Calculated properties

HSE06 run on Be2GeP4Sn (P-4m2) finished: theoretical E_gap = 1.07 eV
r2SCAN+rVV10 run on Ga2SSe (P2/m) finished: crystallographic density Dx = 4.44 g/cm³, formation energy ΔEcp relative to the most competing phases = 27 meV/atom, cohesive energy = 3.66 eV atom⁻¹
r2SCAN+rVV10 run on AlGaMg3Te4 (I-4m2) finished: rigidity modulus = 16 GPa, Young modulus = 42 GPa
r2SCAN run on AgGa2LiSe4 (I-4), (101) surface plane finished: surface formation energy = 0.41 J m-2